formula & space group & case & method & substitutional energy [eV] \\
\hline
In3N2P & #36 & lead-for-indium substitution (site 3 of 3), 1 in 12 & r²SCAN & 1.6 \\